Computed values

compound  symmetry  system  functional  remark  result
AlAsMg2N4  No. 31  -  DFT (r2SCAN)  -  κ_L along a at 300 K (BTE, r2SCAN) 76.98 W/(m K); lattice thermal conductivity along the b axis at 300 K (BTE, r2SCAN) 49.85 W/(m K); c-axis lattice thermal conductivity at 300 K from the Boltzmann transport equation with r2SCAN 73.50 W/(m K); phonon mean free path at 50% cumulative lattice thermal conductivity at 300 K (BTE, r2SCAN) 220.5 nm; lattice contribution to the thermal conductivity at 300 K (directional average, single isotope per element, r2SCAN + BTE) 68.56 W/(m K); Γ_4ph/Γ_total of heat-carrying phonons at 300 K (r2SCAN, BTE) 1.9 %
CuFe2Na3O6  No. 12  -  r²SCAN+U  -  modulus of rigidity 79 GPa; elastic modulus 197 GPa
BiScS3  R3c  -  DD-RSH-CAM with spin-orbit coupling  -  calculated difference between the lowest direct and fundamental band gaps (E_dir − E_g) in DD-RSH-CAM 0.03 eV
BiGa2P  No. 122  -  r²SCAN+rVV10  -  E_form -0.20 eV atom⁻¹
O20Sn7Ti3  No. 65  -  hybrid DFT (HSE06)  -  calculated E_g^dir 3.75 eV; mass per unit volume 6.23 g cm⁻³; energy relative to competing phases 35 meV per atom
HfRb2S3  No. 62  -  r²SCAN+rVV10  -  mass per unit volume 4.10 g cm⁻³; energy relative to competing phases -74 meV per atom; atomization energy per atom 4.66 eV atom⁻¹
NY  No. 225  temperature: 300  Boltzmann equation in PET-MAD, on a structure that the potential relaxed and DFT didn't  -  wave-like tunneling fraction of κ_L at 300 K from the Boltzmann transport equation with a machine learning potential 0.95 %; relative weight of the four-phonon channel in the scattering of phonons that carry heat, from MLIP-based Boltzmann transport at 300 K 7.8 %; phonon MFP at 50% of cumulative κ_L at 300 K from the Boltzmann transport equation with an MLIP 36.3 nm; lattice contribution to the a-axis thermal conductivity at 300 K (MLFF + BTE) 16.68 W/(m K); MLIP-BTE κ_l ∥ b at 300 K 16.68 W/(m K); lattice thermal conductivity κ_L in the c direction at 300 K from the phonon BTE with a machine learning interatomic potential 16.68 W/(m K)
As4Be2SiSn  No. 82  (123) facet  DFT (r2SCAN)  may be polar  specific surface energy 0.98 J/m²